Computed values

According to G0W0@ωB97X-D3(BJ)//ωB97X-D3(BJ), gaseous Co(CO)2 (name: dicarbonylcobalt) (remark: not checked against measurements) has a binding energy of occupied level 1 (counted from the highest, with levels of like energy grouped) of 6.8 eV, a binding energy of occupied level 2 (counted from the highest, with levels of like energy grouped) of 7.6 eV, a binding energy of occupied level 3 (counted from the highest, with levels of like energy grouped) of 7.8 eV, a binding energy of occupied level 4 (counted from the highest, with levels of like energy grouped) of 8.5 eV, a binding energy of occupied level 5 (counted from the highest, with levels of like energy grouped) of 8.6 eV and a binding energy of occupied level 6 (counted from the highest, with levels of like energy grouped) of 9.3 eV.
According to r2SCAN on HSE06 geometries, Ca substituting for Ga in β-gallia (defect charge +1, spin quantum number 1, Ga lattice site coordinated to 6 O, ⟨d⟩ = 2.00 Å, point symmetry approx. C1) has a net spin on all the Ca atoms of 0.00 electrons, a net spin on all the Ga atoms of -0.04 electrons and a net spin on all the O atoms of 2.05 electrons.